According to HSE06@PBE, Ga3AlP4 (Pmm2, orthorhombic) (uniaxial strain ε = -1% along [001]) has a theoretical energy band gap of 2.18 eV.
At the PBE level, CrFeBi2 (P-3m1) shows a theoretical energy band gap of 0.00 eV.